Relaxed structures from a DFT study of these cases:
- a 2-atom Ru cluster on fluorinated α-Al2O3(0001), with 15.3 bridging F per nm²
- a single Ru adatom on fluorinated α-Al2O3(0001), with 15.3 bridging F per nm²
- a 3-atom Ru cluster on fluorinated α-Al2O3(0001), with 15.3 bridging F per nm²
- a 4-atom Ru cluster on fluorinated α-Al2O3(0001), with 15.3 bridging F per nm²
- a 5-atom Ru cluster on fluorinated α-Al2O3(0001), with 15.3 bridging F per nm²
- a 6-atom Ru cluster on fluorinated α-Al2O3(0001), with 15.3 bridging F per nm²

They can include metastable forms and reference structures, such as a clean host or a free molecule. Learned potentials proposed many of the starting structures, and made any amorphous part.

A slab (Al42F42O42Ru3, net moment 6 μB), relaxed in rev-vdW-DF2 with the first 28 atoms held:
129
Lattice="12.5758 0 0 -6.2879 10.891 0 0 0 24.8" pbc="T T F"
F 10.911 0.64 2
F 1.388 1.123 2
F 3.873 1.349 2
F 6.419 2.195 2
F 9.472 2.679 2
F -0.618 2.905 2
F 1.928 3.751 2
F 4.981 4.235 2
F 7.466 4.461 2
F -2.564 5.307 2
F 0.489 5.791 2
F 2.975 6.017 2
F 5.521 6.863 2
F -4.002 7.347 2
F -1.516 7.573 2
F 1.03 8.419 2
F 4.082 8.903 2
F 6.568 9.129 2
F -3.462 9.975 2
F -0.409 10.458 2
F 2.077 10.684 2
Al 5.39 1.037 2.824
Al 0.899 2.593 2.824
Al 8.984 4.149 2.824
Al 4.492 5.705 2.824
Al 0.001 7.261 2.824
Al -4.49 8.817 2.824
Al 3.594 10.373 2.824
Al 2.696 0.518 3.176
Al 10.78 2.075 3.177
Al 6.289 3.63 3.175
Al 1.797 5.187 3.176
Al -2.694 6.742 3.176
Al 5.39 8.299 3.176
Al 0.899 9.854 3.176
O 4.279 0.076 4.09
O 6.778 0.555 4.09
O 9.605 0.925 4.09
O -0.211 1.632 4.09
O 2.287 2.112 4.09
O 5.114 2.479 4.088
O 7.872 3.188 4.091
O 10.371 3.667 4.09
O 0.623 4.036 4.091
O 3.381 4.744 4.089
O 5.88 5.223 4.09
O 8.706 5.591 4.091
O -1.11 6.3 4.09
O 1.389 6.779 4.09
O 4.216 7.147 4.09
O 6.974 7.856 4.09
O -3.103 8.335 4.09
O -0.276 8.703 4.09
O 2.483 9.412 4.09
O 4.982 9.891 4.09
O -4.767 10.26 4.09
Al 0.001 0 4.919
Al 8.086 1.555 4.918
Al 3.595 3.112 4.913
Al -0.898 4.668 4.919
Al 7.186 6.225 4.918
Al 2.696 7.78 4.919
Al -1.796 9.334 4.919
Al 5.39 1.034 5.455
Al 0.899 2.593 5.458
Al 8.984 4.149 5.458
Al 4.492 5.706 5.455
Al 0.001 7.262 5.457
Al -4.49 8.817 5.457
Al 3.594 10.373 5.458
O 8.36 0.113 6.286
O 11.189 0.486 6.286
O 1.115 0.96 6.286
O 3.867 1.665 6.284
O 6.697 2.038 6.282
O 9.198 2.516 6.287
O -0.622 3.224 6.287
O 2.208 3.598 6.29
O 4.708 4.069 6.282
O 7.459 4.78 6.29
O -2.285 5.152 6.287
O 0.215 5.628 6.284
O 2.97 6.334 6.285
O 5.8 6.708 6.285
O 8.302 7.182 6.285
O -1.521 7.89 6.286
O 1.308 8.264 6.286
O 3.809 8.739 6.285
O 6.563 9.448 6.284
O -3.183 9.819 6.286
O -0.682 10.294 6.286
Al 2.694 0.515 7.218
Al 10.78 2.075 7.218
Al 6.29 3.622 7.202
Al 1.794 5.191 7.21
Al -2.692 6.741 7.218
Al 5.392 8.301 7.213
Al 0.899 9.855 7.217
Al -0.001 0 7.539
Al 8.086 1.556 7.54
Al 3.593 3.101 7.53
Al -0.895 4.666 7.54
Al 7.191 6.23 7.538
Al 2.694 7.782 7.539
Al -1.795 9.334 7.539
F 7.039 0.407 8.378
F 9.604 1.23 8.381
F -0.474 1.48 8.38
F 2.549 1.96 8.378
F 5.114 2.782 8.373
F 7.606 3.041 8.373
F -1.939 3.517 8.381
F 0.63 4.339 8.376
F 3.14 4.594 8.382
F 6.126 5.077 8.381
F 8.705 5.893 8.38
F -1.37 6.146 8.38
F 1.653 6.625 8.376
F 4.217 7.446 8.371
F 6.714 7.707 8.375
F -2.839 8.182 8.38
F -0.277 9.007 8.379
F 2.221 9.261 8.379
F 5.242 9.74 8.376
F -4.77 10.56 8.379
F -2.271 10.814 8.378
Ru 4.616 5.318 10.739
Ru 3.359 5.587 12.595
Ru 5.785 5.747 12.621

A slab (Al42F42O42Ru4), relaxed in r2SCAN+rVV10 with the first 28 atoms held:
130
Lattice="12.5758 0 0 -6.2879 10.891 0 0 0 24.8" pbc="T T F"
F 10.911 0.64 2
F 1.388 1.123 2
F 3.873 1.349 2
F 6.419 2.195 2
F 9.472 2.679 2
F -0.618 2.905 2
F 1.928 3.751 2
F 4.981 4.235 2
F 7.466 4.461 2
F -2.564 5.307 2
F 0.489 5.791 2
F 2.975 6.017 2
F 5.521 6.863 2
F -4.002 7.347 2
F -1.516 7.573 2
F 1.03 8.419 2
F 4.082 8.903 2
F 6.568 9.129 2
F -3.462 9.975 2
F -0.409 10.458 2
F 2.077 10.684 2
Al 5.39 1.037 2.824
Al 0.899 2.593 2.824
Al 8.984 4.149 2.824
Al 4.492 5.705 2.824
Al 0.001 7.261 2.824
Al -4.49 8.817 2.824
Al 3.594 10.373 2.824
Al 2.695 0.518 3.152
Al 10.781 2.075 3.152
Al 6.289 3.631 3.151
Al 1.797 5.186 3.152
Al -2.694 6.742 3.152
Al 5.391 8.299 3.152
Al 0.899 9.853 3.152
O 4.28 0.076 4.066
O 6.778 0.556 4.065
O 9.604 0.924 4.066
O -0.212 1.632 4.065
O 2.287 2.112 4.065
O 5.114 2.48 4.066
O 7.873 3.189 4.064
O 10.372 3.668 4.066
O 0.623 4.036 4.066
O 3.383 4.743 4.067
O 5.88 5.223 4.067
O 8.707 5.592 4.065
O -1.109 6.3 4.066
O 1.389 6.78 4.065
O 4.215 7.147 4.066
O 6.974 7.855 4.065
O -3.103 8.335 4.065
O -0.277 8.703 4.066
O 2.483 9.412 4.067
O 4.981 9.892 4.066
O -4.768 10.259 4.065
Al 0.001 0 4.883
Al 8.085 1.558 4.877
Al 3.593 3.11 4.88
Al -0.896 4.668 4.883
Al 7.188 6.224 4.881
Al 2.696 7.779 4.881
Al -1.798 9.334 4.884
Al 5.389 1.036 5.423
Al 0.899 2.594 5.425
Al 8.988 4.151 5.423
Al 4.492 5.705 5.427
Al 0 7.26 5.425
Al -4.492 8.816 5.426
Al 3.594 10.373 5.427
O 8.359 0.114 6.247
O 11.188 0.483 6.242
O 1.11 0.961 6.238
O 3.871 1.67 6.24
O 6.699 2.039 6.239
O 9.2 2.518 6.239
O -0.62 3.226 6.241
O 2.207 3.596 6.241
O 4.707 4.07 6.247
O 7.466 4.782 6.237
O -2.284 5.151 6.241
O 0.216 5.629 6.242
O 2.973 6.336 6.243
O 5.799 6.705 6.243
O 8.298 7.184 6.241
O -1.519 7.892 6.243
O 1.308 8.261 6.24
O 3.806 8.741 6.243
O 6.563 9.447 6.241
O -3.183 9.816 6.239
O -0.683 10.297 6.241
Al 6.297 3.637 7.147
Al 2.689 0.517 7.159
Al 10.785 2.075 7.165
Al 1.798 5.188 7.165
Al -2.695 6.741 7.166
Al 5.39 8.298 7.165
Al 0.896 9.849 7.152
Al 8.097 1.564 7.47
Al 3.587 3.11 7.476
Al -0.896 4.669 7.479
Al 7.187 6.225 7.48
Al 2.696 7.783 7.478
Al -1.798 9.33 7.484
Al -6.288 10.89 7.481
F 7.04 0.421 8.311
F 9.601 1.242 8.309
F -0.483 1.47 8.309
F 2.558 1.957 8.302
F 5.116 2.779 8.31
F 7.598 3.028 8.303
F -1.926 3.513 8.308
F 0.62 4.355 8.31
F 3.112 4.578 8.313
F 6.154 5.062 8.303
F 8.701 5.905 8.308
F -1.382 6.137 8.31
F 1.668 6.627 8.312
F 4.208 7.468 8.312
F 6.699 7.691 8.312
F -2.829 8.177 8.309
F -0.274 9.022 8.304
F 2.204 9.257 8.307
F 5.257 9.736 8.31
F -4.771 10.573 8.304
F -2.28 10.811 8.296
Ru 5.622 1.255 10.422
Ru -0.221 10.474 11.794
Ru 4.32 2.242 12.008
Ru 4.754 0.566 13.36

A slab (Al42F42O42Ru4), relaxed in r2SCAN+rVV10 with the first 28 atoms held:
130
Lattice="12.5758 0 0 -6.2879 10.891 0 0 0 24.8" pbc="T T F"
F 10.911 0.64 2
F 1.388 1.123 2
F 3.873 1.349 2
F 6.419 2.195 2
F 9.472 2.679 2
F -0.618 2.905 2
F 1.928 3.751 2
F 4.981 4.235 2
F 7.466 4.461 2
F -2.564 5.307 2
F 0.489 5.791 2
F 2.975 6.017 2
F 5.521 6.863 2
F -4.002 7.347 2
F -1.516 7.573 2
F 1.03 8.419 2
F 4.082 8.903 2
F 6.568 9.129 2
F -3.462 9.975 2
F -0.409 10.458 2
F 2.077 10.684 2
Al 5.39 1.037 2.824
Al 0.899 2.593 2.824
Al 8.984 4.149 2.824
Al 4.492 5.705 2.824
Al 0.001 7.261 2.824
Al -4.49 8.817 2.824
Al 3.594 10.373 2.824
Al 2.695 0.519 3.152
Al 10.78 2.075 3.152
Al 6.289 3.63 3.151
Al 1.797 5.186 3.152
Al -2.693 6.742 3.152
Al 5.39 8.298 3.151
Al 0.899 9.854 3.152
O 4.28 0.076 4.066
O 6.778 0.556 4.065
O 9.604 0.923 4.065
O -0.211 1.631 4.064
O 2.287 2.112 4.065
O 5.113 2.48 4.065
O 7.873 3.188 4.065
O 10.371 3.668 4.066
O 0.622 4.036 4.065
O 3.382 4.744 4.065
O 5.88 5.224 4.066
O 8.706 5.591 4.065
O -1.109 6.299 4.066
O 1.389 6.78 4.066
O 4.215 7.147 4.065
O 6.975 7.856 4.065
O -3.103 8.336 4.065
O -0.276 8.704 4.065
O 2.483 9.411 4.065
O 4.981 9.891 4.065
O -4.769 10.259 4.065
Al 0 0 4.88
Al 8.086 1.557 4.881
Al 3.594 3.112 4.88
Al -0.897 4.667 4.887
Al 7.188 6.224 4.88
Al 2.695 7.779 4.88
Al -1.795 9.335 4.88
Al 5.391 1.038 5.425
Al 0.899 2.594 5.425
Al 8.985 4.149 5.427
Al 4.492 5.705 5.425
Al 0 7.259 5.425
Al -4.491 8.818 5.424
Al 3.593 10.372 5.424
O 8.36 0.111 6.241
O 11.189 0.48 6.239
O 1.114 0.961 6.241
O 3.871 1.669 6.243
O 6.696 2.037 6.243
O 9.194 2.513 6.237
O -0.618 3.225 6.239
O 2.209 3.594 6.24
O 4.706 4.074 6.244
O 7.463 4.78 6.242
O -2.285 5.153 6.24
O 0.213 5.629 6.244
O 2.973 6.336 6.243
O 5.798 6.705 6.243
O 8.298 7.186 6.241
O -1.52 7.895 6.24
O 1.306 8.261 6.244
O 3.807 8.74 6.243
O 6.566 9.447 6.243
O -3.185 9.818 6.243
O -0.685 10.297 6.243
Al 2.695 0.52 7.162
Al 10.78 2.074 7.161
Al 6.289 3.63 7.163
Al 1.795 5.186 7.161
Al -2.694 6.742 7.161
Al 5.39 8.298 7.163
Al 0.899 9.854 7.162
Al 0.001 0.001 7.474
Al 8.086 1.556 7.476
Al 3.593 3.113 7.474
Al -0.901 4.663 7.49
Al 7.188 6.223 7.474
Al 2.695 7.779 7.474
Al -1.796 9.336 7.473
F 7.058 0.4 8.313
F 9.601 1.226 8.303
F -0.483 1.469 8.304
F 2.567 1.957 8.314
F 5.106 2.801 8.313
F 7.595 3.022 8.312
F -1.949 3.507 8.283
F 0.625 4.349 8.303
F 3.111 4.582 8.31
F 6.16 5.069 8.314
F 8.701 5.918 8.311
F -1.374 6.151 8.301
F 1.668 6.625 8.313
F 4.209 7.467 8.312
F 6.7 7.691 8.312
F -2.825 8.183 8.312
F -0.282 9.023 8.313
F 2.208 9.246 8.314
F 5.261 9.736 8.312
F -4.773 10.578 8.312
F -2.282 10.804 8.312
Ru 9.215 4.302 11.527
Ru -1.357 5.215 11.546
Ru 10.174 2.245 11.603
Ru -0.398 3.159 11.619

A slab (Al42F42O42Ru4), relaxed in r2SCAN+rVV10 with the first 28 atoms held:
130
Lattice="12.5758 0 0 -6.2879 10.891 0 0 0 24.8" pbc="T T F"
F 10.911 0.64 2
F 1.388 1.123 2
F 3.873 1.349 2
F 6.419 2.195 2
F 9.472 2.679 2
F -0.618 2.905 2
F 1.928 3.751 2
F 4.981 4.235 2
F 7.466 4.461 2
F -2.564 5.307 2
F 0.489 5.791 2
F 2.975 6.017 2
F 5.521 6.863 2
F -4.002 7.347 2
F -1.516 7.573 2
F 1.03 8.419 2
F 4.082 8.903 2
F 6.568 9.129 2
F -3.462 9.975 2
F -0.409 10.458 2
F 2.077 10.684 2
Al 5.39 1.037 2.824
Al 0.899 2.593 2.824
Al 8.984 4.149 2.824
Al 4.492 5.705 2.824
Al 0.001 7.261 2.824
Al -4.49 8.817 2.824
Al 3.594 10.373 2.824
Al 2.696 0.519 3.152
Al 10.781 2.074 3.152
Al 6.289 3.631 3.152
Al 1.798 5.186 3.152
Al -2.694 6.742 3.152
Al 5.391 8.298 3.152
Al 0.899 9.854 3.152
O 4.28 0.076 4.065
O 6.779 0.555 4.067
O 9.604 0.924 4.067
O -0.211 1.631 4.066
O 2.287 2.112 4.066
O 5.114 2.479 4.066
O 7.873 3.188 4.066
O 10.371 3.667 4.066
O 0.622 4.036 4.064
O 3.382 4.744 4.065
O 5.88 5.224 4.065
O 8.706 5.591 4.066
O -1.11 6.3 4.066
O 1.388 6.78 4.066
O 4.215 7.148 4.065
O 6.975 7.856 4.065
O -3.103 8.335 4.065
O -0.276 8.703 4.067
O 2.483 9.412 4.067
O 4.981 9.891 4.067
O -4.767 10.259 4.065
Al 8.085 1.556 4.88
Al 3.594 3.112 4.883
Al -0.897 4.668 4.88
Al 7.187 6.224 4.883
Al 2.697 7.779 4.878
Al -1.798 9.335 4.882
Al -6.285 10.89 4.884
Al 5.388 1.039 5.425
Al 0.903 2.592 5.423
Al 8.982 4.151 5.426
Al 4.494 5.704 5.425
Al 0 7.261 5.426
Al -4.491 8.816 5.426
Al 3.595 10.371 5.425
O 8.366 0.11 6.25
O 11.187 0.484 6.241
O 1.11 0.961 6.243
O 3.869 1.669 6.241
O 6.697 2.038 6.241
O 9.197 2.514 6.244
O -0.618 3.229 6.235
O 2.206 3.594 6.241
O 4.705 4.072 6.241
O 7.463 4.78 6.241
O -2.285 5.149 6.242
O 0.215 5.63 6.242
O 2.97 6.333 6.238
O 5.799 6.706 6.24
O 8.299 7.184 6.241
O -1.52 7.892 6.242
O 1.309 8.263 6.246
O 3.804 8.739 6.244
O 6.565 9.449 6.239
O -3.184 9.817 6.241
O -0.687 10.296 6.238
Al 10.79 2.082 7.138
Al 2.694 0.519 7.166
Al 6.287 3.633 7.166
Al 1.797 5.182 7.163
Al -2.696 6.742 7.165
Al 5.393 8.297 7.166
Al 0.888 9.854 7.151
Al 8.074 1.558 7.479
Al 3.595 3.11 7.48
Al -0.898 4.672 7.477
Al 7.187 6.224 7.481
Al 2.702 7.766 7.469
Al -1.801 9.335 7.48
Al -6.287 10.889 7.485
F 7.05 0.393 8.302
F 9.607 1.251 8.316
F -0.489 1.477 8.303
F 2.562 1.958 8.309
F 5.11 2.796 8.308
F 7.602 3.028 8.308
F -1.926 3.509 8.305
F 0.616 4.352 8.309
F 3.107 4.581 8.308
F 6.155 5.069 8.308
F 8.703 5.906 8.308
F -1.383 6.138 8.311
F 1.666 6.623 8.31
F 4.212 7.457 8.305
F 6.704 7.694 8.307
F -2.828 8.179 8.31
F -0.28 9.018 8.306
F 2.201 9.232 8.329
F 5.252 9.733 8.299
F -4.771 10.576 8.31
F -2.28 10.806 8.308
Ru 9.89 0.764 10.822
Ru 2.549 9.649 10.864
Ru 10.166 0.645 13.005
Ru 2.826 9.521 13.042

A slab (Al42F42O42Ru4), relaxed in r2SCAN+rVV10 with the first 28 atoms held:
130
Lattice="12.5758 0 0 -6.2879 10.891 0 0 0 24.8" pbc="T T F"
F 10.911 0.64 2
F 1.388 1.123 2
F 3.873 1.349 2
F 6.419 2.195 2
F 9.472 2.679 2
F -0.618 2.905 2
F 1.928 3.751 2
F 4.981 4.235 2
F 7.466 4.461 2
F -2.564 5.307 2
F 0.489 5.791 2
F 2.975 6.017 2
F 5.521 6.863 2
F -4.002 7.347 2
F -1.516 7.573 2
F 1.03 8.419 2
F 4.082 8.903 2
F 6.568 9.129 2
F -3.462 9.975 2
F -0.409 10.458 2
F 2.077 10.684 2
Al 5.39 1.037 2.824
Al 0.899 2.593 2.824
Al 8.984 4.149 2.824
Al 4.492 5.705 2.824
Al 0.001 7.261 2.824
Al -4.49 8.817 2.824
Al 3.594 10.373 2.824
Al 2.696 0.519 3.152
Al 10.78 2.075 3.153
Al 6.29 3.63 3.152
Al 1.797 5.186 3.152
Al -2.694 6.742 3.152
Al 5.391 8.298 3.152
Al 0.899 9.854 3.152
O 4.28 0.076 4.065
O 6.778 0.556 4.065
O 9.605 0.923 4.066
O -0.211 1.632 4.065
O 2.286 2.113 4.066
O 5.113 2.48 4.066
O 7.873 3.188 4.065
O 10.371 3.668 4.065
O 0.622 4.035 4.067
O 3.381 4.744 4.067
O 5.879 5.223 4.067
O 8.707 5.592 4.065
O -1.11 6.3 4.065
O 1.389 6.779 4.066
O 4.214 7.147 4.066
O 6.975 7.855 4.066
O -3.102 8.336 4.066
O -0.276 8.703 4.066
O 2.484 9.411 4.066
O 4.981 9.891 4.066
O -4.767 10.26 4.065
Al 0.002 0.001 4.88
Al 8.085 1.557 4.883
Al 3.594 3.111 4.88
Al -0.899 4.668 4.882
Al 7.189 6.223 4.883
Al 2.695 7.78 4.88
Al -1.795 9.336 4.883
Al 5.392 1.037 5.426
Al 0.898 2.594 5.426
Al 8.983 4.149 5.427
Al 4.493 5.703 5.425
Al -0.002 7.262 5.425
Al -4.487 8.816 5.423
Al 3.593 10.374 5.426
O 8.361 0.112 6.242
O 11.189 0.481 6.242
O 1.113 0.962 6.242
O 3.868 1.666 6.239
O 6.698 2.038 6.24
O 9.197 2.516 6.241
O -0.622 3.224 6.242
O 2.207 3.595 6.246
O 4.702 4.073 6.245
O 7.463 4.781 6.24
O -2.287 5.15 6.241
O 0.21 5.628 6.237
O 2.976 6.334 6.248
O 5.798 6.707 6.24
O 8.297 7.185 6.242
O -1.521 7.892 6.241
O 1.308 8.261 6.24
O 3.808 8.738 6.243
O 6.568 9.451 6.236
O -3.184 9.817 6.241
O -0.684 10.296 6.241
Al 5.4 8.305 7.139
Al 2.695 0.515 7.163
Al 10.778 2.075 7.165
Al 6.291 3.629 7.168
Al 1.786 5.187 7.15
Al -2.695 6.743 7.166
Al 0.898 9.856 7.166
Al 0.001 0.004 7.477
Al 8.085 1.556 7.481
Al 3.6 3.1 7.473
Al -0.903 4.667 7.48
Al 7.188 6.221 7.483
Al 2.685 7.78 7.478
Al -1.795 9.334 7.48
F 7.054 0.401 8.309
F 9.601 1.239 8.308
F -0.485 1.47 8.311
F 2.564 1.956 8.311
F 5.112 2.788 8.304
F 7.603 3.027 8.308
F -1.929 3.511 8.31
F 0.618 4.35 8.304
F 3.097 4.566 8.331
F 6.152 5.067 8.301
F 8.703 5.91 8.31
F -1.382 6.138 8.308
F 1.659 6.617 8.299
F 4.218 7.471 8.313
F 6.697 7.699 8.304
F -2.827 8.181 8.309
F -0.279 9.02 8.308
F 2.213 9.249 8.309
F 5.261 9.731 8.307
F -4.774 10.575 8.309
F -2.282 10.804 8.308
Ru 4.506 6.995 10.836
Ru 3.374 5.031 10.889
Ru 4.825 6.9 13.01
Ru 3.689 4.931 13.067

A slab (Al42F42O42Ru4), relaxed in PBEsol with the first 28 atoms held:
130
Lattice="12.5758 0 0 -6.2879 10.891 0 0 0 24.8" pbc="T T F"
F 10.911 0.64 2
F 1.388 1.123 2
F 3.873 1.349 2
F 6.419 2.195 2
F 9.472 2.679 2
F -0.618 2.905 2
F 1.928 3.751 2
F 4.981 4.235 2
F 7.466 4.461 2
F -2.564 5.307 2
F 0.489 5.791 2
F 2.975 6.017 2
F 5.521 6.863 2
F -4.002 7.347 2
F -1.516 7.573 2
F 1.03 8.419 2
F 4.082 8.903 2
F 6.568 9.129 2
F -3.462 9.975 2
F -0.409 10.458 2
F 2.077 10.684 2
Al 5.39 1.037 2.824
Al 0.899 2.593 2.824
Al 8.984 4.149 2.824
Al 4.492 5.705 2.824
Al 0.001 7.261 2.824
Al -4.49 8.817 2.824
Al 3.594 10.373 2.824
Al 2.695 0.519 3.167
Al 10.78 2.075 3.168
Al 6.289 3.63 3.167
Al 1.796 5.186 3.167
Al -2.693 6.742 3.168
Al 5.39 8.298 3.167
Al 0.9 9.854 3.167
O 4.28 0.077 4.079
O 6.777 0.557 4.079
O 9.605 0.922 4.079
O -0.211 1.633 4.078
O 2.286 2.112 4.079
O 5.114 2.479 4.079
O 7.873 3.189 4.079
O 10.37 3.668 4.08
O 0.623 4.035 4.08
O 3.382 4.745 4.079
O 5.879 5.224 4.079
O 8.707 5.591 4.079
O -1.109 6.3 4.08
O 1.387 6.779 4.08
O 4.216 7.146 4.08
O 6.975 7.857 4.079
O -3.104 8.336 4.079
O -0.275 8.703 4.079
O 2.484 9.412 4.08
O 4.98 9.891 4.079
O -4.768 10.258 4.08
Al 0 0.001 4.903
Al 8.086 1.557 4.904
Al 3.593 3.112 4.902
Al -0.897 4.667 4.911
Al 7.188 6.224 4.901
Al 2.695 7.779 4.902
Al -1.795 9.335 4.902
Al 5.391 1.038 5.438
Al 0.898 2.594 5.439
Al 8.985 4.149 5.44
Al 4.492 5.705 5.438
Al 0 7.259 5.439
Al -4.491 8.818 5.438
Al 3.593 10.373 5.439
O 8.358 0.111 6.263
O 11.19 0.483 6.263
O 1.114 0.96 6.264
O 3.87 1.669 6.265
O 6.697 2.038 6.265
O 9.195 2.512 6.262
O -0.621 3.225 6.264
O 2.209 3.595 6.263
O 4.707 4.072 6.265
O 7.462 4.781 6.264
O -2.285 5.152 6.265
O 0.214 5.627 6.267
O 2.971 6.336 6.265
O 5.8 6.707 6.265
O 8.299 7.184 6.263
O -1.522 7.895 6.262
O 1.308 8.262 6.265
O 3.807 8.739 6.265
O 6.564 9.448 6.266
O -3.184 9.82 6.264
O -0.684 10.295 6.264
Al 2.695 0.519 7.189
Al 10.78 2.075 7.194
Al 6.29 3.63 7.189
Al 1.795 5.186 7.189
Al -2.694 6.742 7.189
Al 5.39 8.298 7.19
Al 0.899 9.854 7.188
Al 0.001 0.001 7.504
Al 8.086 1.556 7.506
Al 3.594 3.113 7.503
Al -0.9 4.665 7.523
Al 7.188 6.224 7.503
Al 2.695 7.779 7.504
Al -1.797 9.336 7.502
F 9.601 1.228 8.346
F -0.481 1.47 8.348
F -1.941 3.505 8.338
F 0.626 4.35 8.349
F -1.38 6.15 8.346
F 7.054 0.399 8.351
F 2.565 1.957 8.352
F 5.109 2.799 8.353
F 7.598 3.026 8.351
F 3.111 4.583 8.35
F 6.157 5.069 8.352
F 8.703 5.913 8.351
F 1.667 6.624 8.353
F 4.211 7.466 8.352
F 6.701 7.693 8.352
F -2.829 8.184 8.35
F -0.281 9.021 8.351
F 2.208 9.248 8.353
F 5.259 9.735 8.352
F -4.77 10.577 8.351
F -2.281 10.806 8.351
Ru 9.285 4.231 11.998
Ru -1.319 5.142 11.992
Ru 10.223 2.204 12.101
Ru -0.381 3.115 12.092

A slab (Al42F42O42Ru4), relaxed in rev-vdW-DF2 with the first 28 atoms held:
130
Lattice="12.5758 0 0 -6.2879 10.891 0 0 0 24.8" pbc="T T F"
F 10.911 0.64 2
F 1.388 1.123 2
F 3.873 1.349 2
F 6.419 2.195 2
F 9.472 2.679 2
F -0.618 2.905 2
F 1.928 3.751 2
F 4.981 4.235 2
F 7.466 4.461 2
F -2.564 5.307 2
F 0.489 5.791 2
F 2.975 6.017 2
F 5.521 6.863 2
F -4.002 7.347 2
F -1.516 7.573 2
F 1.03 8.419 2
F 4.082 8.903 2
F 6.568 9.129 2
F -3.462 9.975 2
F -0.409 10.458 2
F 2.077 10.684 2
Al 5.39 1.037 2.824
Al 0.899 2.593 2.824
Al 8.984 4.149 2.824
Al 4.492 5.705 2.824
Al 0.001 7.261 2.824
Al -4.49 8.817 2.824
Al 3.594 10.373 2.824
Al 2.695 0.519 3.176
Al 10.78 2.075 3.177
Al 6.289 3.63 3.176
Al 1.797 5.186 3.176
Al -2.693 6.742 3.176
Al 5.39 8.298 3.176
Al 0.899 9.854 3.176
O 4.279 0.076 4.09
O 6.778 0.556 4.09
O 9.605 0.924 4.089
O -0.212 1.632 4.089
O 2.287 2.111 4.09
O 5.113 2.48 4.09
O 7.872 3.189 4.09
O 10.371 3.668 4.09
O 0.623 4.036 4.09
O 3.381 4.745 4.09
O 5.88 5.223 4.09
O 8.707 5.592 4.09
O -1.11 6.3 4.09
O 1.389 6.779 4.09
O 4.216 7.148 4.09
O 6.974 7.856 4.09
O -3.103 8.335 4.09
O -0.275 8.704 4.09
O 2.483 9.411 4.09
O 4.981 9.89 4.09
O -4.768 10.259 4.09
Al 0 0.001 4.917
Al 8.086 1.557 4.918
Al 3.594 3.112 4.917
Al -0.897 4.667 4.923
Al 7.188 6.224 4.916
Al 2.695 7.779 4.917
Al -1.795 9.335 4.917
Al 5.391 1.038 5.457
Al 0.899 2.594 5.457
Al 8.985 4.149 5.458
Al 4.493 5.705 5.457
Al 0 7.26 5.457
Al -4.491 8.818 5.456
Al 3.593 10.373 5.457
O 8.357 0.11 6.285
O 11.19 0.484 6.283
O 1.116 0.959 6.285
O 3.869 1.668 6.287
O 6.696 2.04 6.287
O 9.197 2.513 6.282
O -0.622 3.224 6.284
O 2.208 3.596 6.285
O 4.709 4.072 6.287
O 7.461 4.78 6.286
O -2.285 5.154 6.285
O 0.216 5.628 6.287
O 2.97 6.335 6.287
O 5.799 6.708 6.287
O 8.3 7.184 6.285
O -1.523 7.894 6.284
O 1.307 8.264 6.287
O 3.809 8.739 6.287
O 6.563 9.447 6.287
O -3.184 9.821 6.286
O -0.682 10.295 6.287
Al 2.695 0.52 7.215
Al 10.78 2.075 7.216
Al 6.29 3.63 7.215
Al 1.795 5.186 7.214
Al -2.694 6.742 7.213
Al 5.391 8.299 7.215
Al 0.899 9.854 7.214
Al 0 0.002 7.535
Al 8.087 1.556 7.536
Al 3.594 3.113 7.535
Al -0.9 4.665 7.55
Al 7.188 6.223 7.534
Al 2.695 7.779 7.535
Al -1.796 9.336 7.534
F 7.043 0.405 8.382
F 9.605 1.214 8.371
F -0.47 1.481 8.374
F 2.553 1.962 8.383
F 5.111 2.786 8.383
F 7.608 3.034 8.38
F -1.958 3.513 8.36
F 0.626 4.335 8.375
F 3.12 4.591 8.38
F 6.146 5.074 8.383
F 8.706 5.9 8.379
F -1.366 6.16 8.37
F 1.653 6.628 8.383
F 4.213 7.452 8.382
F 6.712 7.701 8.382
F -2.84 8.187 8.38
F -0.279 9.008 8.382
F 2.219 9.256 8.383
F 5.247 9.741 8.382
F -4.769 10.564 8.382
F -2.271 10.814 8.381
Ru 9.274 4.174 11.792
Ru -1.313 5.096 11.8
Ru 10.222 2.129 11.904
Ru -0.366 3.05 11.895
